crystal  functional  work of separation [J/m²]  minimum interfacial distance [Å]  interface dipole [eV]
SrGeO3(10-1) (C2/c) grown on Ta2O5(111) (C2/c)  r2SCAN+rVV10  1.20  1.90  -0.77